{"compound": "monoclinic ZrO2", "space_group": "P21/c", "system": "Ca on Zr's site next to Cl on O's site, charge 0, spin 1/2, on the O site with 3 Zr at a mean 2.09 Å, about C1 symmetry, nucleus: Zr with 7 O at 2.06 to 2.24 Å, 2.22 Å from the atom with the most spin", "method": "DD-PBE0 on HSE06 geometries", "remark": "this charge is never the stable one", "⁹¹Zr quadrupole coupling constant CQ [MHz]": -27.7, "site spin magnetisation (Voronoi-cell integration) [electrons]": -0.009}